## Ca3Ni4Si4 in #217, neutral vacancy on the Ca sublattice, 33 atoms per supercell
DFT-r2SCAN results
average DOS within approximately ±0.4 eV of the Fermi level: 0.501 states/eV per atom

## Pd2In3 in #164, Pd-site Be, 1 in every 18 substituted
DFT-HSE06 results
average DOS within approximately ±0.4 eV of the Fermi level: 0.215 states/eV per atom

## Cd4AsSe2I in I-42m, neutral I vacancy, 32-atom cell, from the pure elements
DFT-r2SCAN results
formation energy E_f: 3.23 eV

## Al4GaB7P12 in #156, intermediate defect pair
B3PW91 results
remark: doubtful: it includes the strain energy of another functional's geometry
energy of the pair relative to the two isolated defects: -0.553 eV